| formula | system | theory | remark | equilibrium charge state over the entire bandgap of amorphous InGaZnO4 [e] |
|---|---|---|---|---|
| Ga on Al's site near the interface of amorphous Al2O3 on amorphous InGaZnO4 | 5.1 Å into the amorphous Al2O3 from interface 1, at a site bonded to 5 O | r2SCAN | one site in one model; shallow levels aren't counted | 0.00 |